First-principles data

monoclinic HfO2 [P21/c], interstitial Ni, charge +3, spin 1/2, about C1 symmetry, nucleus: Ni with 4 O at 1.83 Å and 2 Hf at 2.56 to 2.61 Å, part of the defect and with the most spin
functional: r2SCAN on HSE06 geometries
Voronoi atomic spin population ρ: 0.853 electrons

3C-SiC [F-43m], interstitial C, 3C polytype, charge +1, spin 1/2, about D2 symmetry, nucleus: Si with 4 C at 1.87 to 1.90 Å, 3.08 Å from the atom with the most spin, mean of 4 alike
functional: DD-PBE0 on HSE06 geometries
Voronoi atomic spin population ρ: 0.001 electrons

diamond cubic Si, V_{Si}-S_{Si} associate, charge +1, spin 1/2, about Cs symmetry, nucleus: Si with 4 Si at 2.35 to 2.36 Å, 5.92 Å from the atom with the most spin, mean of 2 alike
functional: DD-PBE0 on HSE06 geometries
Voronoi atomic spin population ρ: 0.016 electrons

sinoite (N₂OSi₂), point defect V_{N}, charge -2, spin 1/2, about C1 symmetry, nucleus: Si with 1 O at 1.69 Å, 2 N at 1.77 to 1.80 Å and 1 Si at 2.37 Å, 2.37 Å from the atom with the most spin
functional: PBEsol on HSE06 geometries
Voronoi atomic spin population ρ: 0.167 electrons

beta-N₄Si₃ [P6₃/m], O_{N}-Mg_{Si} associate, charge 0, spin 1/2, on the N site with 3 Si at a mean 1.74 Å, about C1 symmetry, nucleus: Mg with 3 N at 1.91 to 2.00 Å and 1 O at 1.96 Å, part of the defect, 2.0 Å from the atom with the most spin
functional: PBEsol on HSE06 geometries
Voronoi atomic spin population ρ: -0.001 electrons

zinc-blende Si₀.₅Ge₀.₅ [F4̄3m], point defect V_{Si}, an ordered alloy, charge -1, spin 3/2, about Td symmetry, nucleus: Si with 4 Ge at 2.40 to 2.41 Å, 4.76 Å from the atom with the most spin, mean of 12 alike
functional: HSE06
Voronoi atomic spin population ρ: -0.001 electrons
site-projected net spin of p character (PAW sphere): -0.001 electrons

cassiterite (O₂Sn), point defect V_{Sn}, charge -3, spin 1/2, about C1 symmetry, nucleus: Sn with 6 O at 1.96 to 2.11 Å, 3.84 Å from the atom with the most spin
functional: DD-PBE0 on HSE06 geometries
Voronoi atomic spin population ρ: 0.000 electrons

monoclinic O₂Zr [P2₁/c], point defect Hᵢ, charge 0, spin 1/2, about C1 symmetry, nucleus: O with 4 Zr at 2.15 to 2.29 Å, 2.15 Å from the atom with the most spin
functional: r2SCAN on HSE06 geometries
remark: this charge is never the stable one
Voronoi atomic spin population ρ: 0.069 electrons

zinc-blende AsGa, point defect V_{As}, charge +2, spin 1/2, about C3v symmetry, nucleus: As with 4 Ga at 2.45 to 2.46 Å, 6.02 Å from the atom with the most spin, mean of 3 alike
functional: r2SCAN on HSE06 geometries
remark: this charge is never the stable one
Voronoi atomic spin population ρ: 0.008 electrons

corundum (Al₂O₃), V_{Al}-C_{Al} associate, charge +1, spin 3/2, about C1 symmetry, nucleus: C with 3 O at 1.28 to 1.29 Å, part of the defect, 6.51 Å from the atom with the most spin
functional: r2SCAN on HSE06 geometries
remark: a state with opposed spins is lower; the ground state is unsure
Voronoi atomic spin population ρ: -0.001 electrons